a single Cu adatom on Nb(100) by transition-state theory on RPBE with r2SCAN+rVV10's prefactor (remark: the same calculation in r2SCAN+rVV10 missed its lab check on barriers) => single-path hopping rate in the most favourable direction at 25 °C 2100 s⁻¹, single-path hopping rate in the most favourable direction at 100 °C 140000 s⁻¹, single-path hopping rate in the most favourable direction at 250 °C 1.8e+07 s⁻¹, single-path hopping rate in the most favourable direction at 400 °C 2.6e+08 s⁻¹